We ran r2SCAN+U on Ba16Y7AuMo8O48 [C2/m, No. 12] (remark: the magnetic order is undecided) and found that its max. atomic moment is 0.54 μB, its μ_0M_s is 0.06 T and its FM stabilisation energy against the most favourable competing order is 0.0 meV per magnetic atom. We ran DFT-r2SCAN on Mn3Fe2Ge2Si [Ibam] and found that its bulk modulus is 145 GPa. When OsAs2Se [P21/c] is calculated with DFT-HSE06, the electronic band gap at the HSE06 level is 0.38 eV. When cesium sodium magnesium germanide (Cs13NaMgGe16) [P21/c, No. 14] is calculated with DFT-HSE06, the theoretical minimum direct band gap is 1.95 eV and the theoretical energy gap including spin-orbit interaction is 1.88 eV.